Calculated properties

According to r²SCAN+rVV10, the reaction [C4H7O]* + Ru(tmm)(CO)3 → [C4H7O]Ru(tmm)(CO)2* + CO (Ru(tmm)(CO)3 = tricarbonyl(trimethylenemethane)ruthenium) at a full inhibitor layer of butanal (bound by butanal → C4H7O* + ½ H2; 4.0 per nm²), less one molecule per cell, on bare tungsten(110) (1.48 nm² supercell) (remark: not checked against measurements) has a reaction energy with the products still adsorbed, referenced to the separated reactants of -0.77 eV and a ΔE$_{rxn}$ (separated reactants → separated products) of 0.68 eV.

At the rev-vdW-DF2 level, MoOCl* → MoO* + Cl* on Mo(111) (remark: this method puts whole depositions too far uphill) shows a ΔE$_r$ (each adsorbed species calculated separately) of 0.07 eV.

At the RPBE//rev-vdW-DF2 level, the elementary step cyclo[C(C(C)(CH$_3$))CCHC(CH$_3$)(O)CHCH]* -> cyclo[C(C(C)(CH$_2$))CCHC(CH$_3$)(O)CHCH]* + H* on the Ru(10$\bar{1}$1) surface (remark: not checked against measurements) shows a ΔE$_r$ (each adsorbed species calculated separately) of 0.05 eV.

At the RPBE//rev-vdW-DF2 level, the surface reaction Ta(CH$_3$)$_3$Cl$_2$* + AlI$_2$* ⟶ Ta(CH$_3$)$_3$Cl* + AlClI$_2$* on the Al-terminated Al$_3$Ta(110) slab (remark: this method puts whole depositions too far uphill; an adsorbed state has a lower form, perhaps behind a barrier) shows a ΔE$_r$ (each adsorbed species calculated separately) of -1.33 eV.